| Formula | Space group | System | Theory | Remark | Result |
|---|---|---|---|---|---|
| Fe2Sb | P-3m1 | (0001) surface, slab: large | RPBE | - | E_ad of H using RPBE -0.49 eV; E_ad of Cl using RPBE -1.18 eV; ΔE_H* − ΔE_Cl* (RPBE) 0.69 eV |
| GeLa3Te2 | Fddd | (010) face | RPBE | - | E_ad of H using RPBE 0.00 eV |
| Mg3Ni2 | P4/mbm | (201) face | RPBE | - | E_ad of H using RPBE -0.60 eV |
| As2Mo6Te6Th | R-3 | (11-20) face | RPBE | - | E_ad of H using RPBE -0.05 eV |
| Ga2Zn7 | P-31m | (2-1-11) face | RPBE | relaxed again to a volume 11% larger than its try's | E_ad of H using RPBE 0.51 eV; E_ads of OH (RPBE) 0.10 eV; E_ads(H) − E_ads(OH) (RPBE) 0.41 eV |
| BNi2 | I4/mcm | (211) face, slab: large | RPBE | - | E_ad of H using RPBE -0.43 eV |
| As7GeSi8V8 | P4mm | (001) face, slab: large | RPBE | - | E_ad of H using RPBE 0.10 eV; E_ads of OH (RPBE) 0.04 eV; E_ads(H) − E_ads(OH) (RPBE) 0.06 eV |
| As3STh2 | P21/m | (001) face | RPBE | - | E_ad of H using RPBE 0.27 eV; E_ads of OH (RPBE) -0.23 eV; E_ads(H) − E_ads(OH) (RPBE) 0.50 eV |
| Ir3Pd13Sb16 | P-3m1 | (10-10) surface | RPBE | - | E_ad of H using RPBE -0.31 eV; E_ad of S using RPBE -0.49 eV; ΔE_H* − ΔE_S* (RPBE) 0.19 eV |
| Ba3H | P6322 | (11-20) face | RPBE | - | E_ad of H using RPBE -0.60 eV; E_ads of NH2 (RPBE) -0.78 eV; E_ads(H) − E_ads(NH2) (RPBE) 0.18 eV |
| BiPt2Sn | P-6m2 | (11-20) face | RPBE | - | E_ad of H using RPBE -0.18 eV |
| CuNi3Zn4 | Pmm2 | (001) face | RPBE | relaxed again to a volume 8% larger than its try's | E_ad of H using RPBE -0.32 eV; E_ads of CH3 (RPBE) 1.22 eV; E_ads(H) − E_ads(CH3) (RPBE) -1.53 eV |
| TiTa3C4 | Pm-3m | (100) surface | RPBE | - | E_ad of H using RPBE 0.24 eV |
| Al6Au3CuNi2Pd6 | Cm | (001) face, slab: large | RPBE | - | E_ad of H using RPBE 0.17 eV; E_ad of O using RPBE 2.11 eV; ΔE_H* − ΔE_O* (RPBE) -1.94 eV |
| Sc2Zr3N5 | I4/mmm | slab: large | RPBE | - | E_ad of H using RPBE 0.01 eV |
| forsterite (Mg2SiO4) | Pnma | (100) surface | RPBE | - | E_ad of H using RPBE 1.59 eV |